Calculated properties

r2SCAN gives rhombohedral FrBO2 in R-3c an E_above_hull of 0.0 meV atom⁻¹, a density of 5.47 g cm⁻³ and a spin-orbit-corrected formation energy per atom of -2.379 eV per atom. r2SCAN shifted to the HSE06 gap gives rhombohedral TlYO3 in R-3 a n_⊥c (λ = 589 nm) of 2.25 and an index of refraction along c at a wavelength of 589 nm of 2.16. r2SCAN gives orthorhombic CdSnP14 in Pnma a bulk elastic modulus of 26 GPa. r2SCAN predicts that tetragonal TiNi5Zn2 in I4/mmm has an electronic density of states at the Fermi level N(E_F) of 0.65 per eV per atom. r2SCAN+rVV10 shifted to the HSE06 gap predicts that monoclinic Rb2Nd2PaS6 in C2/m (remark: 4f levels left out) has a calculated onset energy in excess of the band gap E_g of 0.06 eV, a direct absorption edge (α = 10 μm⁻¹) of 2.10 eV, an α_dir(589 nm) of 10 per μm and a limiting efficiency of a 0.5-micrometre-thick solar cell based on the direct absorption spectrum of 21.0 %. r2SCAN+rVV10 gives monoclinic C10H6ClNO in P21/c a mean atoms-in-molecules (AIM) charge on C of 0.22 e, a mean atoms-in-molecules (AIM) charge on H of 0.09 e, a mean atoms-in-molecules (AIM) charge on O of -1.18 e, a mean atoms-in-molecules (AIM) charge on N of -1.29 e and a mean atoms-in-molecules (AIM) charge on Cl of -0.25 e. r2SCAN gives tetragonal MnPd9Sb2 in P4/mmm a heat of formation of -0.39 eV per atom. r2SCAN gives rhombohedral Sr4In3 in R-3 an average QTAIM atomic volume of Sr of 23.3 Å³ and an average QTAIM atomic volume of In of 51.1 Å³.